| crystal | space group | case | functional | result |
|---|---|---|---|---|
| NbMoNi2Al4 | P-4m2 | - | HISS | D(E) averaged from about 0.4 eV below to about 0.4 eV above EF 0.572 states/eV per atom |
| Fe13Ga3 | Amm2 | zinc dopant on a gallium site (next to 12 Fe and 2 Ga), 1 out of 6 | r2SCAN | D(E) averaged from about 0.4 eV below to about 0.4 eV above EF 0.504 states/eV per atom; DOS spin polarization near EF -36.70 %; total spin magnetic moment of the cell 67.96 Bohr magnetons; maximum local spin moment 2.796 Bohr magnetons |
| Ta4Cr3C7 | R3 | vanadium dopant on a tantalum site (site 1 of 2), 1 out of 8 | r2SCAN+rVV10 | D(E) averaged from about 0.4 eV below to about 0.4 eV above EF 0.317 states/eV per atom; DOS spin polarization near EF 13.18 %; total spin magnetic moment of the cell 13.72 Bohr magnetons; maximum local spin moment 2.316 Bohr magnetons |
| ScRh3Si7 | R-3c | Al substituting for Si (9-fold site), 1 in 28 | HSE06 | D(E) averaged from about 0.4 eV below to about 0.4 eV above EF 0.062 states/eV per atom |
| Ti6BP2 | P-62m | - | TM | D(E) averaged from about 0.4 eV below to about 0.4 eV above EF 0.461 states/eV per atom |
| Mn4CrSe8 | R-3m | Co substituting for Mn (site 1 of 2), 1 in 8 | PBEsol | D(E) averaged from about 0.4 eV below to about 0.4 eV above EF 0.591 states/eV per atom; DOS spin polarization near EF -19.33 %; total spin magnetic moment of the cell 29.47 Bohr magnetons; maximum local spin moment 3.829 Bohr magnetons |
| B2 nickel monoaluminide | Pm-3m | iridium dopant on an aluminum site, 1 out of 16 | TASK | D(E) averaged from about 0.4 eV below to about 0.4 eV above EF 0.391 states/eV per atom |
| Ta2VMoC2 | P3m1 | - | HISS | D(E) averaged from about 0.4 eV below to about 0.4 eV above EF 0.325 states/eV per atom |